conversion of surface-bound Zn(C₂H₅)₂F and MoF₅ into surface-bound Mo(C₂H₅)F₅ and Zn(C₂H₅)F on Mo(110) / harmonic transition-state theory on r2SCAN+rVV10//rev-vdW-DF2 (remark: the same calculation in rev-vdW-DF2 missed its lab check on barriers; a bond is so stretched that an adsorbate may be little more than its pieces; the barrier may be far too high, as the path may not begin at the reactant's lowest pose; only an estimate, as no saddle converged; a reactant or product has no intact minimum) / log10 of the forward rate coefficient in s⁻¹ per surface site at 200 °C, for unit coverages of the reactants 1.2 / log10 of the forward rate coefficient in s⁻¹ per surface site at 300 °C, for unit coverages of the reactants 3.2 / log10 of the forward rate coefficient in s⁻¹ per surface site at 400 °C, for unit coverages of the reactants 4.6
CF₂(ads) → CF(ads) + F(ads) on the W(110) surface / harmonic transition-state theory on rev-vdW-DF2 (remark: this method missed its lab check on barriers; no saddle, as the path falls straight to the products) / log10 k_fwd (s⁻¹) at 200 °C 12.5 / log10 k_fwd (s⁻¹) at 300 °C 12.5 / log10 k_fwd (s⁻¹) at 400 °C 12.5 / log10(k_rev/s⁻¹) at 300 °C, per site at unit coverages -8.7
the reaction Ti(CH3CH(CH3)O)3* → Ti(CH3CH(CH3)O)2* + CH3CH(CH3)O* on Al-terminated Al3Ti(110) / harmonic transition-state theory on rev-vdW-DF2 (remark: this method missed its lab check on barriers) / log10 k_fwd (s⁻¹) at 200 °C 2.1 / log10 k_fwd (s⁻¹) at 300 °C 3.9 / log10 k_fwd (s⁻¹) at 400 °C 5.1 / log10(k_rev/s⁻¹) at 300 °C, per site at unit coverages 8.0
the reaction Al(CH3)2ClF* + TiF3* → Ti(CH3)F3* + Al(CH3)ClF* on Al-terminated γ-TiAl(110) / harmonic transition-state theory on rev-vdW-DF2 (remark: this method missed its lab check on barriers; the saddle is only one stage's, and another may be higher; the barrier may be too low, as DFT didn't follow the whole path; DFT didn't follow the whole path) / log10 of the forward rate coefficient in s⁻¹ per surface site at 200 °C, for unit coverages of the reactants 5.5 / log10 of the forward rate coefficient in s⁻¹ per surface site at 300 °C, for unit coverages of the reactants 6.6 / log10 of the forward rate coefficient in s⁻¹ per surface site at 400 °C, for unit coverages of the reactants 7.3 / log10(k_rev/s⁻¹) at 300 °C, per site at unit coverages 1.9
CH₃C(C)CHC(ads) → CH₂C(C)CHC(ads) + H(ads) on the Ru(0001) surface / harmonic transition-state theory on r2SCAN+rVV10//rev-vdW-DF2 (remark: the same calculation in rev-vdW-DF2 missed its lab check on barriers) / log10 k_fwd (s⁻¹) at 200 °C 6.5 / log10 k_fwd (s⁻¹) at 300 °C 7.6 / log10 k_fwd (s⁻¹) at 400 °C 8.4 / log10(k_rev/s⁻¹) at 300 °C, per site at unit coverages 5.4
the reaction SiN* → N* + Si* on Ir(211) / harmonic transition-state theory on RPBE//rev-vdW-DF2 / log10 k_fwd (s⁻¹) at 200 °C 5.9 / log10 k_fwd (s⁻¹) at 300 °C 7.2 / log10 k_fwd (s⁻¹) at 400 °C 8.1 / log10(k_rev/s⁻¹) at 300 °C, per site at unit coverages 0.9
reaction AlCpI* → AlI* + (Cp)* on Al/Ir-terminated IrAl(110) / harmonic transition-state theory on RPBE//rev-vdW-DF2 (remark: DFT didn't follow the whole path) / log10 k_fwd (s⁻¹) at 200 °C 5.4 / log10 k_fwd (s⁻¹) at 300 °C 7.0 / log10 k_fwd (s⁻¹) at 400 °C 8.1 / log10(k_rev/s⁻¹) at 300 °C, per site at unit coverages 6.4
the reaction RhH(PF3)2* → RhH(PF3)* + PF3* on Rh(111) / harmonic transition-state theory on RPBE//rev-vdW-DF2 (remark: a bond is so stretched that an adsorbate may be little more than its pieces; a ligand is bound by another atom than usual) / log10 k_fwd (s⁻¹) at 200 °C 12.5 / log10 k_fwd (s⁻¹) at 300 °C 12.5 / log10 k_fwd (s⁻¹) at 400 °C 12.6
AlH(CH₃)Br* dissociation into AlHBr* and CH₃* on the Al/Sc-terminated Al₃Sc(111) surface / harmonic transition-state theory on RPBE//rev-vdW-DF2 / log10 k_fwd (s⁻¹) at 200 °C 4.1 / log10 k_fwd (s⁻¹) at 300 °C 5.5 / log10 k_fwd (s⁻¹) at 400 °C 6.5 / log10(k_rev/s⁻¹) at 300 °C, per site at unit coverages 7.8 / log10 of the reaction probability per incident gas molecule at 300 °C -3.0
the reaction CH3NH2* → CH2NH2* + H* on Si/Ti-terminated C54-TiSi2(131) (axes a < b < c) / harmonic transition-state theory on optB88-vdW//rev-vdW-DF2 (remark: the same calculation in rev-vdW-DF2 missed its lab check on barriers) / log10 k_fwd (s⁻¹) at 200 °C 2.4 / log10 k_fwd (s⁻¹) at 300 °C 4.0 / log10 k_fwd (s⁻¹) at 400 °C 5.1 / log10(k_rev/s⁻¹) at 300 °C, per site at unit coverages 7.6 / log10 of the reaction probability per incident gas molecule at 300 °C 0.0
elementary step MoOCl₄(ads) + H(ads) → MoOCl₃(ads) + HCl(ads) on tetragonal MoSi₂(112) with Si termination / harmonic transition-state theory on r2SCAN+rVV10//rev-vdW-DF2 (remark: the same calculation in rev-vdW-DF2 missed its lab check on barriers; the surface itself rearranges; further bonds break past the saddle) / log10 of the forward rate coefficient in s⁻¹ per surface site at 200 °C, for unit coverages of the reactants -8.6 / log10 of the forward rate coefficient in s⁻¹ per surface site at 300 °C, for unit coverages of the reactants -4.7 / log10 of the forward rate coefficient in s⁻¹ per surface site at 400 °C, for unit coverages of the reactants -1.9 / log10(k_rev/s⁻¹) at 300 °C, per site at unit coverages -1.9
elementary step CH₂CH* + * → CH₂* + CH* on tetragonal WSi₂(112) with Si termination / harmonic transition-state theory on optB88-vdW//rev-vdW-DF2 (remark: the same calculation in rev-vdW-DF2 missed its lab check on barriers; the surface itself rearranges) / log10 k_fwd (s⁻¹) at 200 °C 4.3 / log10 k_fwd (s⁻¹) at 300 °C 5.9 / log10 k_fwd (s⁻¹) at 400 °C 7.0 / log10(k_rev/s⁻¹) at 300 °C, per site at unit coverages 2.4
surface decomposition of CHOH* to COH* + H* on the Si termination of Mo₅Si₃(110) / harmonic transition-state theory on r2SCAN+rVV10//rev-vdW-DF2 (remark: the same calculation in rev-vdW-DF2 missed its lab check on barriers) / log10 k_fwd (s⁻¹) at 200 °C 9.8 / log10 k_fwd (s⁻¹) at 300 °C 10.5 / log10 k_fwd (s⁻¹) at 400 °C 11.0 / log10(k_rev/s⁻¹) at 300 °C, per site at unit coverages 4.2
the reaction Al(C2H5)2(CH3O)* → Al(C2H5)2* + CH3O* on Al-terminated Al3Ta(110) / harmonic transition-state theory on r2SCAN+rVV10//rev-vdW-DF2 (remark: the same calculation in rev-vdW-DF2 missed its lab check on barriers) / log10 k_fwd (s⁻¹) at 200 °C 6.9 / log10 k_fwd (s⁻¹) at 300 °C 8.3 / log10 k_fwd (s⁻¹) at 400 °C 9.0 / log10(k_rev/s⁻¹) at 300 °C, per site at unit coverages 13.1 / log10 of the reaction probability per incident gas molecule at 300 °C 0.0
the reaction SiN(CH3)2* → N(CH3)2* + Si* on Si-terminated CoSi2(111) / harmonic transition-state theory on RPBE//rev-vdW-DF2 (remark: the saddle has no imaginary mode on a rigid slab) / log10 k_fwd (s⁻¹) at 200 °C 4.9 / log10 k_fwd (s⁻¹) at 300 °C 6.2 / log10 k_fwd (s⁻¹) at 400 °C 7.2 / log10(k_rev/s⁻¹) at 300 °C, per site at unit coverages 11.2
breakdown of CH₃C(C)CH already adsorbed on nickel (111) into CH₃CC* and CH* / harmonic transition-state theory on RPBE//rev-vdW-DF2 / log10 k_fwd (s⁻¹) at 200 °C 2.5 / log10 k_fwd (s⁻¹) at 300 °C 4.4 / log10 k_fwd (s⁻¹) at 400 °C 5.8 / log10(k_rev/s⁻¹) at 300 °C, per site at unit coverages 3.9